Calculated properties

trigonal Al₂Ba₂Se₅ in No. 164 | vdW-DF3-opt1 | E_f -1.3 eV/atom
rhombohedral Ga₅N₄ in No. 166 | LDA (remark: doubtful: it includes the strain energy of another functional's geometry) | E_f -0.3 eV/atom
Mg5ZnO6 in P31m | PBEsol | E_f -2.5 eV/atom
hexagonal MoNbZrN₃ in No. 182 | LDA | E_f -1.3 eV/atom
rhombohedral Sb₃Ga₂As₅ in No. 160 | optB88-vdW (remark: doubtful: it includes the strain energy of another functional's geometry) | E_f 0.1 eV/atom
NaAg3Cl3Br in P4/mmm | PBEsol | E_f -0.8 eV/atom
rhombohedral ZnGaIrCa in No. 160 | r2SCAN | E_f -0.5 eV/atom
TaNb5Co2 in I4/mmm | HSE06 | E_f 0.2 eV/atom
monoclinic Ta₂Ca₂O₇ in No. 12 | MACE-MPA-0+D3(BJ) (machine-learned potential) | E_f -3.2 eV/atom
Ga2Al2PN3 in R3m | PBEsol | E_f -0.7 eV/atom
monoclinic ScK₂SbS₄ in No. 10 | vdW-DF2 (remark: doubtful: it includes the strain energy of another functional's geometry) | E_f -1.5 eV/atom
monoclinic AlGaP₂ in No. 11 | LDA | E_f -0.3 eV/atom
RbAgAsCl6 in C2 | HSE06 | E_f -0.9 eV/atom
Sc2GaP in Cmcm | HSE06 | E_f -1.2 eV/atom
K5AgO2S in P4/mmm | SevenNet-l3i5 (machine-learned potential) | E_f -1.0 eV/atom
rhombohedral Ni₃CoScMg in No. 160 | r2SCAN | E_f -0.3 eV/atom